First-principles data

## rhombohedral In₂Ti₄N₃ (indium titanium nitride) [R3̄m, rhombohedral]
r2SCAN results
energy above competing phases: 31 meV/atom
states at Fermi level: 0.37 per eV per atom

## orthorhombic Sc₂Zr₂GeSi₂Se [Cmcm, orthorhombic]
r2SCAN results
energy above competing phases: 48 meV/atom
cohesive energy: 5.55 eV/atom
states at Fermi level: 0.46 per eV per atom

## monoclinic HgTiO₃ (mercury titanium oxide) [C2/m, monoclinic]
r2SCAN results
energy above competing phases: 19 meV/atom

## Cs2MgI2Cl2 [I4/mmm]
r²SCAN+rVV10 results
energy above competing phases: 20 meV/atom

## monoclinic Sr₂C₃ (strontium carbide) [C2/m, monoclinic]
r²SCAN+rVV10 results
energy above competing phases: -69 meV/atom

## triclinic Gd₁₂Al₁₇Si₃O₄₅N₃ [P1, triclinic]
r2SCAN results
energy above competing phases: 22 meV/atom
cohesive energy: 6.68 eV/atom

## triclinic Ag₁₆Cd₇PdGe₈S₃₂ [P1, triclinic]
r²SCANh results
energy above competing phases: 20 meV/atom

## rhombohedral intermetallic La₅Ni₁₁ [R3m, rhombohedral]
r2SCAN results
energy above competing phases: 29 meV/atom
states at Fermi level: 0.60 per eV per atom

## tetragonal intermetallic PtAg₃ [I4/mmm, tetragonal]
r2SCAN results
remark: with spin-orbit coupling
energy above competing phases: 43 meV/atom

## Zn8Ga4TaSb3N16 [P1]
r2SCAN results
energy above competing phases: 22 meV/atom

## rhombohedral Hf₁₅Ti₄C₁₆As₄ [R3̄m, rhombohedral]
r²SCAN+rVV10 results
energy above competing phases: 34 meV/atom
states at Fermi level: 0.26 per eV per atom

## monoclinic MgZr₈Al₂Pb₃SnN₄ [Pm, monoclinic]
r2SCAN results
energy above competing phases: 96 meV/atom
states at Fermi level: 0.32 per eV per atom

## LaAsS [Pnma]
r²SCAN+rVV10 results
energy above competing phases: -100 meV/atom

## tetragonal TbBiCu₂O₂S₂ [P4mm, tetragonal]
HSE06 results
remark: with spin-orbit coupling
energy above competing phases: 49 meV/atom

## NaLa4In2N3 [R-3m]
r2SCAN results
energy above competing phases: 109 meV/atom
states at Fermi level: 0.45 per eV per atom

## CaHg2O2 [Cmc21]
r2SCAN results
energy above competing phases: 28 meV/atom

## monoclinic Na₃Li₂Cu₅O₆F₂ [P2₁/m, monoclinic]
r2SCAN results
energy above competing phases: 48 meV/atom
cohesive energy: 3.97 eV/atom
states at Fermi level: 0.13 per eV per atom

## tetragonal Au₂SiO₃ [P4₁, tetragonal]
HSE06 results
remark: with spin-orbit coupling
energy above competing phases: 166 meV/atom

## monoclinic Ca₉CdO₁₀ (calcium cadmium oxide) [C2/m, monoclinic]
r2SCAN results
energy above competing phases: 1 meV/atom

## K3Pd8Hg [R3m]
r2SCAN results
energy above competing phases: 47 meV/atom
states at Fermi level: 0.71 per eV per atom

## tetragonal EuRhAsF [P4/nmm, tetragonal]
r2SCAN results
energy above competing phases: -52 meV/atom
states at Fermi level: 0.46 per eV per atom

## orthorhombic CsZr₁₂Si₁₂Te₇Se₅I [Amm2, orthorhombic]
r²SCAN+rVV10 results
energy above competing phases: 14 meV/atom
cohesive energy: 5.36 eV/atom
states at Fermi level: 0.17 per eV per atom

## triclinic BeAl₁₅Hf₇AsO₄₀ [P1, triclinic]
r²SCAN0 results
energy above competing phases: 122 meV/atom

## LiZrTiTaC2S2 [R3m]
r2SCAN results
energy above competing phases: 48 meV/atom
cohesive energy: 6.41 eV/atom

## BaLa2NiO5 [P-421m]
r²SCAN+U+rVV10 results
energy above competing phases: 42 meV/atom

## Pb₂Ru₂O₇ pyrochlore
r2SCAN results
remark: with spin-orbit coupling
energy above competing phases: 32 meV/atom

## orthorhombic Lu₂O₂Te [Pnma, orthorhombic]
r2SCAN results
energy above competing phases: -91 meV/atom

## tetragonal PtMoO₄ (platinum molybdenum oxide) [I4̄, tetragonal]
r²SCAN+U results
remark: with spin-orbit coupling
energy above competing phases: 94 meV/atom

## orthorhombic LiMg₂AlV₄O₈ [C222, orthorhombic]
r²SCAN+U results
energy above competing phases: 33 meV/atom

## SrCaHf2O6 [R3]
r²SCAN+rVV10 results
energy above competing phases: 23 meV/atom

## trigonal Hg₄Ti₂Te₃S [P3̄m1, trigonal]
r2SCAN results
remark: with spin-orbit coupling
energy above competing phases: 90 meV/atom

## monoclinic intermetallic MoIrPt₂ [C2/m, monoclinic]
r2SCAN results
energy above competing phases: 62 meV/atom
states at Fermi level: 0.62 per eV per atom